{"compound": "orthorhombic Ru2O3 (ruthenium sesquioxide)", "space_group": "Immm, no. 71", "method": "vdW-DF3-opt2", "density of states within about 0.2 eV of the Fermi level [states/eV per atom]": 0.842}